At the DFT (r2SCAN) level, Y4GeCSb in Cmcm shows an average Bader volume of Y of 17.0 Å³, an average Bader volume of Ge of 42.4 Å³, an average Bader volume of C of 17.7 Å³ and an average Bader volume of Sb of 45.1 Å³.

At the DFT (r2SCAN) level, Cu2RhGa in F-43m shows an average Bader volume of Cu of 11.3 Å³, an average Bader volume of Rh of 16.4 Å³ and an average Bader volume of Ga of 11.7 Å³.

According to DFT (r2SCAN), La4Ge2Sb in I-42d has an average Bader volume of La of 25.3 Å³, an average Bader volume of Ge of 36.3 Å³ and an average Bader volume of Sb of 41.2 Å³.

According to r²SCAN+rVV10, 2H-MoS2 in P63/mmc has an average Bader volume of Mo of 12.4 Å³ and an average Bader volume of S of 21.1 Å³.

At the DFT (r2SCAN) level, YSc2Ga4 in I4/mmm shows an average Bader volume of Y of 17.2 Å³, an average Bader volume of Sc of 12.2 Å³ and an average Bader volume of Ga of 24.4 Å³.

According to DFT (r2SCAN), Ca2IrPd3Ge4 in P-4m2 has an average Bader volume of Ca of 13.6 Å³, an average Bader volume of Ir of 22.9 Å³, an average Bader volume of Pd of 21.0 Å³ and an average Bader volume of Ge of 17.7 Å³.

According to DFT (r2SCAN), Ta4Ir in I4/m has an average Bader volume of Ta of 16.0 Å³ and an average Bader volume of Ir of 21.6 Å³.

At the r²SCAN+rVV10 level, C3H12NNaO8P2 in P-1 shows an average Bader volume of Na of 8.2 Å³, an average Bader volume of C of 7.9 Å³, an average Bader volume of P of 3.6 Å³, an average Bader volume of O of 17.4 Å³, an average Bader volume of N of 13.2 Å³ and an average Bader volume of H of 3.2 Å³.

At the DFT (r2SCAN) level, CoNi2 in Cmcm shows an average Bader volume of Co of 10.3 Å³ and an average Bader volume of Ni of 10.7 Å³.

According to DFT (r2SCAN), Lu5Ge3 in P6_3/mcm has an average Bader volume of Lu of 18.0 Å³ and an average Bader volume of Ge of 30.8 Å³.

According to DFT (r2SCAN), SrMg2Zn3 in Cmcm has an average Bader volume of Sr of 22.0 Å³, an average Bader volume of Mg of 8.1 Å³ and an average Bader volume of Zn of 32.2 Å³.

At the r²SCAN+rVV10 level, C15H7FO2 in P-1 shows an average Bader volume of C of 9.8 Å³, an average Bader volume of H of 6.7 Å³, an average Bader volume of O of 16.5 Å³ and an average Bader volume of F of 16.1 Å³.

At the DFT (r2SCAN) level, Au4InSb2 in P-1 shows an average Bader volume of Au of 23.2 Å³, an average Bader volume of In of 20.0 Å³ and an average Bader volume of Sb of 23.7 Å³.

According to DFT (r2SCAN), Bi2MoO6 in I-42m has an average Bader volume of Bi of 18.9 Å³, an average Bader volume of Mo of 10.8 Å³ and an average Bader volume of O of 15.4 Å³.

According to DFT (r2SCAN), Ca2LaNi4Ga2 in C2/m has an average Bader volume of Ca of 14.2 Å³, an average Bader volume of La of 23.6 Å³, an average Bader volume of Ni of 18.9 Å³ and an average Bader volume of Ga of 20.4 Å³.

According to r²SCAN+rVV10, C15H9ClO2 in P-1 has an average Bader volume of C of 10.2 Å³, an average Bader volume of H of 6.6 Å³, an average Bader volume of O of 15.1 Å³ and an average Bader volume of Cl of 31.3 Å³.

According to DFT (r2SCAN), Ni12GaB5 in Immm has an average Bader volume of Ni of 10.0 Å³, an average Bader volume of Ga of 10.9 Å³ and an average Bader volume of B of 6.8 Å³.

According to DFT (r2SCAN), LiCuTe in P4/nmm has an average Bader volume of Li of 3.9 Å³, an average Bader volume of Cu of 14.9 Å³ and an average Bader volume of Te of 38.5 Å³.

According to r²SCAN+rVV10, KScSe2 in R-3m has an average Bader volume of K of 20.7 Å³, an average Bader volume of Sc of 10.9 Å³ and an average Bader volume of Se of 35.6 Å³.

According to r²SCAN+rVV10, Tl2Sn3Te4 in C2/m has an average Bader volume of Tl of 35.0 Å³, an average Bader volume of Sn of 28.3 Å³ and an average Bader volume of Te of 38.2 Å³.

According to DFT (r2SCAN), LaRh2Al10 in Cmcm has an average Bader volume of La of 21.2 Å³, an average Bader volume of Rh of 32.4 Å³ and an average Bader volume of Al of 12.8 Å³.

According to r²SCAN+rVV10, C8H9BrN2O in P2_1 has an average Bader volume of C of 9.9 Å³, an average Bader volume of H of 5.2 Å³, an average Bader volume of O of 16.6 Å³, an average Bader volume of N of 14.3 Å³ and an average Bader volume of Br of 33.3 Å³.

At the DFT (r2SCAN) level, EuMoO4Cl in P-1 shows an average Bader volume of Eu of 15.3 Å³, an average Bader volume of Mo of 11.0 Å³, an average Bader volume of O of 16.7 Å³ and an average Bader volume of Cl of 31.7 Å³.

According to DFT (r2SCAN), LaNi3In6 in Pmmn has an average Bader volume of La of 23.5 Å³, an average Bader volume of Ni of 15.3 Å³ and an average Bader volume of In of 22.0 Å³.